Calculated properties

With r2SCAN meta-GGA, we obtain for niobium digermanide in P6_222 an ω_log (r2SCAN) of 20.0 meV, a r2SCAN London penetration depth λL in the clean limit of 74 nm, a r2SCAN superconducting coherence length in the clean limit of 49 nm, a superconducting gap variation over the Fermi surface (r2SCAN) of 22 % and a λ⟨ω²⟩ (r2SCAN) of 324 meV².
With r2SCAN meta-GGA, we obtain for InZr4N3 in P63/mmc an ω_log (r2SCAN) of 27.6 meV, a r2SCAN London penetration depth λL in the clean limit of 93 nm, a r2SCAN superconducting coherence length in the clean limit of 1990 nm and a λ⟨ω²⟩ (r2SCAN) of 512 meV².
Calculations on β-tungsten monoboride with r2SCAN meta-GGA yield an ω_log (r2SCAN) of 23.6 meV, a r2SCAN London penetration depth λL in the clean limit of 34 nm, a r2SCAN superconducting coherence length in the clean limit of 109 nm, a superconducting gap variation over the Fermi surface (r2SCAN) of 49 % and a λ⟨ω²⟩ (r2SCAN) of 868 meV².
With r2SCAN meta-GGA, we obtain for Ti4CuO2 in Cmcm an ω_log (r2SCAN) of 20.4 meV, a r2SCAN London penetration depth λL in the clean limit of 82 nm, a r2SCAN superconducting coherence length in the clean limit of 66 nm, a superconducting gap variation over the Fermi surface (r2SCAN) of 57 % and a λ⟨ω²⟩ (r2SCAN) of 494 meV².
Calculations on rock-salt LaO in Fm-3m with r2SCAN meta-GGA yield an ω_log (r2SCAN) of 15.1 meV, a r2SCAN London penetration depth λL in the clean limit of 43 nm, a r2SCAN superconducting coherence length in the clean limit of 35 nm, a superconducting gap variation over the Fermi surface (r2SCAN) of 22 % and a λ⟨ω²⟩ (r2SCAN) of 444 meV².
Calculations on WNiB2 in Amm2 with r2SCAN meta-GGA yield an ω_log (r2SCAN) of 27.8 meV, a r2SCAN London penetration depth λL in the clean limit of 68 nm, a r2SCAN superconducting coherence length in the clean limit of 65 nm, a superconducting gap variation over the Fermi surface (r2SCAN) of 85 %, a λ⟨ω²⟩ (r2SCAN) of 1128 meV² and a superconducting thermodynamic critical field Bc at T = 0 K of 58 mT.
With r2SCAN meta-GGA, we obtain for Mg2RuSi2 in C2/m an ω_log (r2SCAN) of 22.2 meV, a r2SCAN London penetration depth λL in the clean limit of 63 nm, a r2SCAN superconducting coherence length in the clean limit of 2208 nm and a λ⟨ω²⟩ (r2SCAN) of 282 meV².
With r2SCAN meta-GGA, we obtain for Zr2Mo2C3 in R-3m an ω_log (r2SCAN) of 25.2 meV, a r2SCAN London penetration depth λL in the clean limit of 52 nm, a r2SCAN superconducting coherence length in the clean limit of 52 nm, a superconducting gap variation over the Fermi surface (r2SCAN) of 28 % and a λ⟨ω²⟩ (r2SCAN) of 1109 meV².